Simulation summary

crystal & space group & system & theory & remark & result \\
\hline
Al2NiNb(110) surface & P4/mmm & 8.0 Å slab & r2SCAN & - & surface energy 1.9 J/m² \\
AlCuLaSi2(100) surface & I-4m2 & 6.1 Å slab & r2SCAN & - & work function 3.8 eV \\
Pb3SeTe2 & P-1 & neutral vacancy on the lead sublattice (next to 3 Se and 3 Te), 24-site supercell & HSE06 & - & calculated widest gap near the Fermi level 0.940 eV; calculated gap between filled and empty levels 0.000 eV \\
full-Heusler SnPd2Y & - & - & WC & - & density of states within about 0.2 eV of the Fermi level 0.507 states/eV per atom; mean Fermi velocity 5.124 10⁵ m/s \\
uranyl metaborate & C2 & atomically thin sheet, 3 ML & LDA+U+SOC & - & ionization potential 8.3 eV \\
AlInPt4Y2 & - & (10-10) thin film, ~8 Å thick, outermost Pt replaced by Co & PBEsol & - & work function 3.6 eV \\
Al3Ga4P3As4 & Cm & neutral interstitial hydrogen, 28-site supercell & PBEsol & doubtful & net spin moment of the cell 0.106 μB; largest spin moment on one atom 0.006 μB \\
FeLa2LiO6 & R-3 & tantalum at the lanthanum position, 1 of 8 replaced & PBEsol & not the ground state & net spin moment of the cell 10 μB; largest spin moment on one atom 1.920 μB \\
Al4GaAs2Sb3(010) surface & Cm & 4.2 Å slab & r²SCAN+rVV10 & doubtful: it includes the strain energy of another functional's geometry & surface energy 0.7 J/m² \\
TaHf2SSe5 & - & niobium at the tantalum position in a sheet, 1 of 5 replaced & BEEF-vdW & doubtful: the cells may differ in a second way, such as a distortion that only some of them made, so their differences needn't come from the stated change & density of states within about 0.4 eV of the Fermi level 0.318 states/eV per atom \\
Ga3N2P & Imm2 & (100) surface, 6.8 Å film & PBEsol & - & ionization potential 5.5 eV \\
InMn2GaO6 & R3 & - & PBEsol & - & largest spin moment on one atom 3.822 μB \\